Within ωB97X-D3(BJ), the vapor-phase conversion of WOF4 and CH3 into WOF3 and CH3F by an abstraction mechanism is found to have a reaction entropy at 298 K and 1 bar of 37.0 J/(mol K) and a zero-point contribution to the reaction enthalpy of 15.7 kJ/mol.
the metathesis reaction NbF5 + Si2H6 → NbHF4 + SiH3SiH2F in the gas phase was studied in ωB97X-D3(BJ), where its reaction entropy at 298 K and 1 bar equals 26.2 J/(mol K) and its zero-point contribution to the reaction enthalpy equals 1.9 kJ/mol.
Within ωB97X-D3(BJ), the gas-phase ligand exchange Pt(MeCp)(CH3)3 + AlCl3 → Pt(MeCp)(CH3)2Cl + Al(CH3)Cl2 is found to have a reaction entropy at 298 K and 1 bar of 10.7 J/(mol K) and a zero-point contribution to the reaction enthalpy of -2.3 kJ/mol.
Within ωB97X-D3(BJ), the gas-phase protolysis ScCp3 + HCOOH → Sc(HCOO)Cp2 + CpH is found to have a reaction entropy at 298 K and 1 bar of 25.0 J/(mol K) and a zero-point contribution to the reaction enthalpy of -3.3 kJ/mol.
the oxidative addition (OA) of gaseous CH3CH2I to gaseous Ir(acac)(CO)2 giving gaseous Ir(C2H5)(acac)I(CO)2 (acac: acetylacetonate) was studied in ωB97X-D3(BJ) (remark: the path may end in a higher isomer of the product), where its reaction entropy at 298 K and 1 bar equals -183.4 J/(mol K) and its zero-point contribution to the reaction enthalpy equals 3.9 kJ/mol.
the gas-phase insertion reaction of SiF2 with SiHCl3 giving SiHF2SiCl3 was studied in ωB97X-D3(BJ), where its reaction entropy at 298 K and 1 bar equals -155.3 J/(mol K) and its zero-point contribution to the reaction enthalpy equals 6.3 kJ/mol.
the gas-phase reaction Mo(MeCp)(CO)(NO) + B(OH)(OSiH3)2 → MoH(OB(OSiH3)2)(MeCp)(CO)(NO) (second reactant: a molecular model of boron's hydroxyl; surface modeled: silica) was studied in ωB97X-D3(BJ), where its reaction entropy at 298 K and 1 bar equals -202.0 J/(mol K) and its zero-point contribution to the reaction enthalpy equals -3.0 kJ/mol.
the gas-phase oxidative addition Ir(EtCp) + HCl → IrH(EtCp)Cl was studied in ωB97X-D3(BJ), where its reaction entropy at 298 K and 1 bar equals -164.4 J/(mol K) and its zero-point contribution to the reaction enthalpy equals 12.3 kJ/mol.